Simulation summary

With DFT (LDA), we obtain for wurtzite cadmium(II) selenide (-1% (101̄0) biaxial strain) (remark: without LO-TO splitting) a highest zone-center phonon frequency of 196 cm-1.